DFT-r2SCAN run on ZrAuAl in P6_3mc finished: nearest neighbours (Au–Al) = 2.60 Å, nearest neighbours (Zr–Au) = 2.84 Å
r2SCAN+U run on Li4AlCrO6 in C2 finished: electron effective mass = 7.70 m_e
DFT-r2SCAN run on CaPt3In2 in P6/mmm finished: quadrupole coupling size (In) = 265 MHz, highest NQR line (In) = 44.2 MHz
DFT-r2SCAN run on RhSi in Pnma finished: interband ε2 (0.5 eV) = 23, interband ε2 (0.75 eV) = 12, interband ε2 (1 eV) = 6.4, interband ε2 (1.25 eV) = 5.8, interband ε2 (1.5 eV) = 6.4, interband ε2 (2 eV) = 11
DFT-r2SCAN run on Sc5AuIn4 in P4/mmm finished: calculated band gap with spin-orbit coupling = 0.00 eV
DFT-r2SCAN run on CsNa2Ge17 in Fd-3m finished: plasma frequency = 2.46 eV, rms Fermi velocity = 4.59 ×10⁵ m/s, resistivity times mean free path = 39.8 ×10⁻¹⁶ Ω m²
DFT-r2SCAN run on Ni4Si in I4/m finished: elastic constant (C16) = -54.2 GPa
DFT-r2SCAN run on LiZnPdF6 in P4_2nm finished: electron effective mass = 2.50 m_e
DFT-r2SCAN run on Sr2AcRuO6 in P2_1/c finished: mean Bader basin volume (Sr) = 17.0 Å³, mean Bader basin volume (Ac) = 21.0 Å³, mean Bader basin volume (Ru) = 9.9 Å³, mean Bader basin volume (O) = 14.5 Å³
DFT-r2SCAN run on Na4CuPd3O8 in C2/m finished: energy above hull = 32 meV/atom, cohesive energy = 3.80 eV/atom, density = 5.43 g/cm³
r2SCAN+rVV10 run on Ba2Ag4SnSb3 in P-4m2, 121Sb Mössbauer resonance finished: mean isomer shift against InSb = 0.49 mm/s
r2SCAN+rVV10 run on C16H15AgClN3 in P-1 finished: distance to the next valence band = 0.28 eV
r2SCAN+U shifted to the HSE06 gap run on Sr2NiF6 in P42/mnm finished: refractive index at 589 nm (across c) = 1.45, refractive index at 589 nm (along c) = 1.47
r2SCAN+rVV10 run on Tl3Bi2Cl9 in P321 finished: electrons per atom (filled shells, Tl 6s) = 2.0, band centre from the valence band top (filled shells, Tl 6s) = -3.60 eV, electrons per atom (filled shells, Tl 6p) = 0.6, electrons per atom (filled shells, Bi 6s) = 2.0, band centre from the valence band top (filled shells, Bi 6s) = -9.07 eV, electrons per atom (filled shells, Bi 6p) = 1.9
r2SCAN+U run on FrLiWO4 in I-4 finished: electron mass (in the ab plane) = 0.51 m_e, electron mass (along c) = 0.53 m_e
DFT-r2SCAN run on NaAg2CuCl6 in P1 finished: electron effective mass = 2.70 m_e
r2SCAN+rVV10 run on Ba2MnInS5 in Cmc2_1 finished: bulk modulus = 46 GPa
DFT-r2SCAN run on EuHfSi2O7 in C2 finished: electron mass (at 7° from [10−1]) = 0.47 m_e, electron mass (at 24° from the normal to the ab plane) = 0.51 m_e, electron mass (along b) = 0.54 m_e
DFT-r2SCAN run on BaAgGa2Sn in Imm2 finished: density = 6.72 g/cm³
DFT-r2SCAN run on La2ScPt4Sn3 in P-4m2 finished: electrons per atom (filled shells, Pt 5d) = 9.0, band centre from the Fermi level (filled shells, Pt 5d) = -3.53 eV, electrons per atom (filled shells, Sn 5s) = 1.4, band centre from the Fermi level (filled shells, Sn 5s) = -8.05 eV, electrons per atom (filled shells, Sn 5p) = 2.9, band centre from the Fermi level (filled shells, Sn 5p) = -3.27 eV
DFT-r2SCAN run on Ca3Au4In2Ga2 in P-3m1 finished: mean Bader charge (Ca) = 1.42 e, mean Bader charge (Au) = -1.25 e, mean Bader charge (In) = 0.41 e, mean Bader charge (Ga) = -0.03 e
r2SCAN+U run on Li2AgMnCl6 in P1 finished: states at the Fermi level per eV per atom of its element (Ag 4d) = 0.36, states at the Fermi level per eV per atom of its element (Mn 3d) = 0.19, states at the Fermi level per eV per atom of its element (Cl 3p) = 0.15
r2SCAN+U run on Cu6IrO8Cl in Fm-3m finished: electrons per atom (filled shells, Cu 3d) = 9.2, band centre from the valence band top (filled shells, Cu 3d) = -3.96 eV, electrons per atom (filled shells, Ir 5d) = 6.5, band centre from the valence band top (filled shells, Ir 5d) = -3.70 eV, electrons per atom (filled shells, O 2p) = 5.0, band centre from the valence band top (filled shells, O 2p) = -4.37 eV
DFT-r2SCAN run on ZrMoO5 in C2/c finished: bulk modulus = 37 GPa
r2SCAN shifted to the HSE06 gap run on Zr3Ni4Bi2Sb2 in I-42m finished: refractive index at 589 nm (across c) = 5.15, refractive index at 589 nm (along c) = 4.47
DFT-HSE06 run on ScTaVO6 in P42nm finished: calculated least direct gap = 2.78 eV, calculated band gap with spin-orbit coupling = 2.78 eV
r2SCAN+U run on MnFe3Sb2(PO4)6 in P1 finished: volume = 13.1 Å³/atom
r2SCAN+rVV10 run on Rb3Pb2Br2Cl5 in I4/mmm finished: distance to the next valence band = 0.34 eV
DFT-r2SCAN run on BaHf15O31 in P1 finished: calculated band gap with spin-orbit coupling = 3.90 eV
DFT-r2SCAN run on Y3RhPt8 in R3m finished: field gradient Vzz (Rh) = 4.91 ×10²¹ V/m², field gradient's asymmetry (Rh) = 0.00
DFT-r2SCAN run on Sc2MgRh4Zn in R-3m finished: interband ε2 (0.5 eV) = 30, interband ε2 (0.75 eV) = 59, interband ε2 (1 eV) = 21, interband ε2 (1.25 eV) = 19, interband ε2 (1.5 eV) = 22, interband ε2 (2 eV) = 13
DFT-r2SCAN run on Sr4Hf3O10 in Cmce finished: electron density of states mass = 1.3 m_e, effective density of conduction states at 300 K = 3.9e+19 per cm³, distance to the next conduction band = 0.00 eV, hole mass = 4.4 m_e, hole density of states mass = 6.5 m_e, effective density of valence states at 300 K = 4.1e+20 per cm³